Simulation summary

HSE06 predicts that a neutral O vacancy (next to 2 Ta) in Ba2ScTaO6 (P4/mmm) (40-atom cell, from the pure elements) (remark: doubtful: it includes the strain energy of another functional's geometry) has an E_form of 6.50 eV. LDA predicts that alpha-Fe(110) (5.9 Å film) has a net magnetization of 2.14 μB per atom.